DFT results

crystal & symmetry & theory & remark & density of states within about 0.2 eV of the Fermi energy [states/eV per atom] & spin polarisation near the Fermi level [%] \\
\hline
GdYBi2 & R-3m & DFT-r2SCAN & doubtful & 0.109 & 23.41 \\